With optB86b-vdW on r²SCAN geometries, we obtain for Ti impurity in VN [P-6m2, No. 187] (chemical-potential range limited by precipitation of the pure elements or by vacancies forming spontaneously, without other compounds as competing phases) (remark: not checked against measurements; this route is in doubt) an equilibrium activation energy of diffusion as an interstitial, from its most stable site (V-rich) of 10.02 eV and an equilibrium activation energy of diffusion as an interstitial, from its most stable site (N-rich) of 12.76 eV.